According to r2SCAN on a learned potential's paths, As_i diffusion in tetragonal TaAs (space group I4_1md) (path: the easiest) has a migration barrier of 1.40 eV.
According to RPA+ on r2SCAN's orbitals, O_i diffusion in InP (q=0) has a migration barrier (in all three dimensions) of 2.25 eV.
According to DFT-r2SCAN, Fe_i diffusion in tetragonal SnO (q=+1, unpaired electrons: 3) (remark: this method missed its lab check) has a migration barrier (within the (0 0 1) plane) of 0.46 eV.
According to DFT-r2SCAN, Ru migration by the interstitial mechanism in SiC (3C, charge +2) (remark: this method missed its lab check) has a migration barrier (in all three dimensions) of 3.18 eV.
At the RPA+ on r2SCAN's orbitals level, Vac_Zn-mediated Al_Zn diffusion in ZnO (q=-1) (remark: this method missed its lab check) shows a migration barrier (within the (0 0 1) plane) of 1.82 eV.
According to RPA+ on r2SCAN's orbitals, Mn_i diffusion in zinc-blende BN (q=+2, unpaired electrons: 1) (remark: If the spin changes on the way, to 3 unpaired electrons, the barrier in r2SCAN could be as low as 2.72 eV; If the spin changes on the way, to 3 unpaired electrons, the barrier in HSE06 could be as low as 2.59 eV; this method missed its lab check) has a migration barrier (in all three dimensions) of 2.80 eV.
According to r2SCAN on a learned potential's paths, Ag diffusion via vacancies in orthorhombic Ag3(NO3)2(N3) (space group Cmc2_1) (ion charge: 1, path: the easiest) has a migration barrier of 0.35 eV.
According to RPA+ on HSE06's orbitals, N_i diffusion in ZnSe (q=+1, unpaired electrons: 2) (remark: If the spin changes on the way, to 0 unpaired electrons, the barrier in r2SCAN could be as low as 0.99 eV; If the spin changes on the way, to 0 unpaired electrons, the barrier in HSE06 could be as low as 1.06 eV; In r2SCAN, in the smaller cell, this record's own spin lies at only 0.99 eV at the highest saddle of the path with 0 unpaired electrons; this method missed its lab check) has a migration barrier (in all three dimensions) of 1.38 eV.
At the DFT-HSE06 level, Ru migration by the interstitial mechanism in InGaAs2 (ordered zinc-blende, charge +2) (remark: At the highest saddle the closed shell isn't the lowest electronic state; If the spin changes on the way, to 2 unpaired electrons, the barrier in r2SCAN could be as low as 0.74 eV; If the spin changes on the way, to 2 unpaired electrons, the barrier in HSE06 could be as low as 0.81 eV) shows a migration barrier (within the (0 0 1) plane) of 1.00 eV.
According to r2SCAN+U on a learned potential's paths, O diffusion via vacancies in tetragonal Ca2MnO4 (space group I4_1/acd) (ion charge: -2, path: the easiest) has a migration barrier of 0.94 eV.
According to DFT-r2SCAN, Vac_O-mediated F_O diffusion in tetragonal ZrO2 (q=+3) (remark: The guest and the vacancy have formal charges of one sign, so they may repel, and be kept together only by the definition; this method missed its lab check) has a migration barrier (within the (0 0 1) plane) of 0.60 eV.
According to DFT-HSE06, F_i diffusion in GaN (q=-1) has a migration barrier (along [0 0 1]) of 2.04 eV.
According to DFT-r2SCAN, Mo migration by the interstitial mechanism in CaF2 (space group Fm-3m) (fluorite-type, charge +2) (remark: r2SCAN's barrier changed by -0.50 eV from the smaller supercell to the larger, so it may not be converged in the cell's size; The program warned of excitonic_instability at the lowest form or on the highest hop, so an electronic state may not be the lowest; At the highest saddle the closed shell isn't the lowest electronic state; If the spin changes on the way, to 2 unpaired electrons, the barrier in r2SCAN in the smaller cell could be as low as 3.77 eV; If the spin changes on the way, to 4 unpaired electrons, the barrier in r2SCAN could be as low as 2.74 eV; If the spin changes on the way, to 4 unpaired electrons, the barrier in HSE06 could be as low as 2.74 eV) has a migration barrier (in all three dimensions) of 4.08 eV.
According to DFT-r2SCAN, Ga migration by the interstitial mechanism in ZrSiO4 (space group I41/amd) (zircon-type, charge +3) has a migration barrier (along [0 0 1]) of 0.30 eV and a upper bound on the migration barrier (in all three dimensions) of 1.78 eV.
At the HSE06 on a learned potential's paths level, Cl diffusion via vacancies in cotunnite (PbCl2) (space group Pnma) (ion charge: -1, path: the easiest) shows a migration barrier of 0.23 eV.
At the DFT-HSE06 level, Mo_i diffusion in bixbyite In2O3 (q=+3, unpaired electrons: 3) (remark: At the lowest form or the saddle a carrier is only weakly bound, and spreads over much of the supercell; r2SCAN's value in the smaller cell, where this and the later corrections are taken, differs from the larger cell's by 0.21 eV; this method missed its lab check) shows a migration barrier (in all three dimensions) of 2.28 eV.
According to RPA+ on HSE06's orbitals, Zn migration by the interstitial mechanism in SiGe (ordered zinc-blende, charge +2) has a migration barrier (in all three dimensions) of 0.35 eV.
At the DFT-r2SCAN level, Ga migration by the vacancy mechanism in Ir (space group Fm-3m) (fcc, on Ir's site, paired with a vacancy of Ir) shows a migration barrier (in all three dimensions) of 2.41 eV, a top of the highest hop in which the guest moves of 0.35 eV, an activation energy of diffusion of 3.88 eV, a vacancy formation energy of 1.58 eV and a solute-vacancy binding energy (positive if they attract) of 0.11 eV.
According to DFT-r2SCAN, Nb migration by the vacancy mechanism in SnO2 (space group P42/mnm) (rutile, on Sn's site, paired with a vacancy of Sn, charge -3) has a migration barrier (along [0 0 1]) of 3.73 eV, a top of the highest hop in which the guest moves of 3.09 eV and a upper bound on the migration barrier (in all three dimensions) of 4.69 eV.
At the DFT-HSE06 level, Ar_i diffusion in AlAs (q=0) shows a migration barrier (in all three dimensions) of 1.17 eV.
According to RPA+ on r2SCAN's orbitals, Li migration by the interstitial mechanism in YOF (rhombohedral, charge +1) (remark: The lowest form's or the saddle's largest moves, in the smaller cell and then in HSE06, add up to over 0.8 Å, so HSE06's value is less sure; this method missed its lab check) has a migration barrier (within the (0 0 1) plane) of 2.01 eV.
According to DFT-HSE06, Vac_S-mediated Cl_S diffusion in zinc-blende ZnS (q=+1) has a migration barrier (in all three dimensions) of 2.80 eV.
According to DFT-HSE06, Sb migration by the vacancy mechanism in C (space group Fd-3m) (diamond-cubic, on C's site, paired with a vacancy of C, charge -1) (remark: r2SCAN's barrier changed by -0.91 eV from the smaller supercell to the larger, so it may not be converged in the cell's size) has a migration barrier (in all three dimensions) of 10.29 eV and a top of the highest hop in which the guest moves of 10.29 eV.
According to RPA+ on HSE06's orbitals, Ru migration by the interstitial mechanism in GaAs (zinc-blende, charge 0, unpaired electrons: 2) (remark: The search reached its limit of time before it had tried every likely hop, so a lower path is likelier than usual) has a migration barrier (in all three dimensions) of 0.89 eV.
At the r2SCAN+rVV10 on a learned potential's paths level, Sb migration by the vacancy mechanism in InGa7Sb8 (space group F-43m) (charge: -3, path: the easiest) shows a migration barrier of 2.04 eV.
At the DFT-r2SCAN level, N_i diffusion in α-quartz GeO2 (q=+3) (remark: this method missed its lab check) shows a migration barrier (along [0 0 1]) of 1.14 eV.
According to RPA+ on HSE06's orbitals, Vac_Al-mediated Sn_Al diffusion in corundum Al2O3 (q=-2) (remark: 1 of the search's elastic bands or relaxations gave no result, which could hide a lower path; this method missed its lab check) has a migration barrier (within the (0 0 1) plane) of 2.48 eV.
According to DFT-r2SCAN, Cr_i diffusion in zinc-blende BAs (q=0) (remark: At the highest saddle the closed shell isn't the lowest electronic state; If the spin changes on the way, to 4 unpaired electrons, the barrier in r2SCAN could be as low as 1.86 eV; If the spin changes on the way, to 4 unpaired electrons, the barrier in HSE06 could be as low as 1.51 eV; If the spin changes on the way, to 2 unpaired electrons, the barrier in r2SCAN in the smaller cell could be as low as 2.58 eV) has a migration barrier (in all three dimensions) of 3.48 eV.
According to RPA+ on r2SCAN's orbitals, C_i diffusion in ordered ferroelectric HfZrO4 (q=+4) (remark: this method missed its lab check) has a migration barrier (along [1 0 0]) of 0.94 eV.
According to DFT-HSE06, Pt_i diffusion in orthorhombic YF3 (q=0) has a migration barrier (along [0 1 0]) of 1.00 eV.
At the DFT-r2SCAN level, C_i diffusion in bixbyite Sc2O3 (q=-2) shows a migration barrier (in all three dimensions) of 1.96 eV.
According to DFT-HSE06, La_i diffusion in anatase TiO2 (q=+3) has a migration barrier (within the (0 0 1) plane) of 1.71 eV.